Simulation summary

cubic CaTiO3 in Pm-3m
functional: HSEsol
calculated bandgap energy: 3.3 eV
experiment: CaTiO3 (perovskite, Pnma): band gap 3.5 eV (approximate)

Ge2STe in Cm, at 4 GPa
functional: r2SCAN
calculated bandgap energy: 0.4 eV

Al3P2As in Imm2, #44, +2.4% equibiaxial strain in (001), other strain components zero
functional: HSE06@PBE
calculated bandgap energy: 2.1 eV

Ge3Si3N8 in P-6, -1% uniaxial strain along [0001]
functional: HSE06@PBE
calculated bandgap energy: 4.4 eV

ZrO2 in Pca21, +2% biaxial strain in the (100) plane
functional: GW (G0W0 from PBE)
calculated bandgap energy: 5.2 eV
experiment: unstrained ZrO2 (phase not stated): band gap 5.6 eV

TlKAs2F12 in P-1, #2
functional: HSE06@PBE
calculated bandgap energy: 6.0 eV

NbCd in Pmma, #51, under biaxial strain of -0.5% in the (001) plane
functional: PBEsol
calculated bandgap energy: 0.0 eV

CdSnO2 in P4mm, #99, under an applied pressure of 2 GPa
functional: HSE06@PBE
calculated bandgap energy: 0.8 eV

Pb2LaNbO6 in C2/m, #12, cell parameters taken from Ba2LaNbO6
functional: HSE06@PBE
calculated bandgap energy: 3.0 eV

Na2Li2AsBr in R3m
functional: LDA
calculated bandgap energy: 0.0 eV

BaCaZr2O6 in Amm2, on the lattice of BaCaTi2O6
functional: PBEsol
calculated bandgap energy: 3.5 eV

Cs4GaTaCl12 in R-3m, #166
functional: HSE03
calculated bandgap energy: 2.1 eV

Hf2ZrTiO8 in P-4m2, #115
functional: WC
calculated bandgap energy: 2.3 eV

Co2PdNiGe4 in Pm, #6
functional: revTPSS
calculated bandgap energy: 0.0 eV

SiO2 in P6222
functional: HSE06@PBE
calculated bandgap energy: 7.4 eV
experiment: SiO2 (α-quartz, P3121): band gap 8.9 eV

Cr5Te8 in C2/m, #12, under biaxial strain of -1% in the (001) plane
functional: PBE
calculated bandgap energy: 0.0 eV

PdRuOs4 in Cmme, #67
functional: r2SCAN
calculated bandgap energy: 0.0 eV

γ-tritin tetranitride, under an applied pressure of 12 GPa
functional: PBEsol
calculated bandgap energy: 1.1 eV
experiment: Sn3N4 (γ, spinel, Fd-3m) at ambient pressure: band gap 1.55 eV

Hg2ZnTe3 in C2, #5
functional: r2SCAN
calculated bandgap energy: 0.8 eV

ordered MoSe0.5Te1.5, ultrathin sheet, isotropic in-plane strain of +3%
functional: optB86b-vdW
calculated bandgap energy: 0.0 eV

lead(II) titanate (PbTiO3) in P4mm, #99, +3.6% equibiaxial strain in (001), other strain components zero
functional: HSEsol
calculated bandgap energy: 2.8 eV

wurtzite magnesium monoxide, under an applied pressure of 3 GPa
functional: PBEsol
calculated bandgap energy: 3.4 eV
experiment: MgO (cubic, Fm-3m) at ambient pressure: band gap 7.5 eV

In4Ga2PAs5 in P3m1, at 3 GPa
functional: PBEsol
calculated bandgap energy: 0.0 eV

NaMnP in P4/nmm, #129, under biaxial strain of -1.5% in the (100) plane
functional: PBEsol
calculated bandgap energy: 0.0 eV